| Formula | Space group | Case | Theory | Result | expt. |
|---|---|---|---|---|---|
| BiTeBr | Pnma | - | r2SCAN with spin-orbit coupling | band gap with spin-orbit coupling in r2SCAN 0.54 eV | BiTeBr (P3m1): band gap = 0.54 eV |
| InAuS₂ | R3̄m | temperature: 300 | Boltzmann equation in PET-MAD (on a structure that the potential relaxed and DFT didn't) | mean lattice thermal conductivity at 300 K by the Boltzmann equation in a learned potential 6.90 W/(m K); lattice thermal conductivity in its best direction at 300 K by the Boltzmann equation in a learned potential 11.00 W/(m K); lattice thermal conductivity in its worst direction at 300 K by the Boltzmann equation in a learned potential 4.80 W/(m K); ratio of the best direction's lattice thermal conductivity to the worst's at 300 K by the Boltzmann equation in a learned potential 2.31; mean lattice thermal conductivity with one isotope of each element at 300 K by the Boltzmann equation in a learned potential 6.90 W/(m K); mean width of the phonons, as a share of their frequency, at 300 K by the Boltzmann equation in a learned potential 2.0 % | - |
| TaRbF₆ | R3̄ | - | DFT (r2SCAN) | calculated least direct gap 7.15 eV | - |
| Li₄CN₂F₂ | C2/m | - | a learned potential, on a structure that the potential relaxed and DFT didn't | volume by a learned potential, on a structure that it relaxed and DFT didn't 10.25 Å³ per atom; formation energy by a learned potential, on a structure that it relaxed and DFT didn't -1.788 eV per atom; energy above rivals by a learned potential, on a structure that it relaxed and DFT didn't 40 meV per atom | - |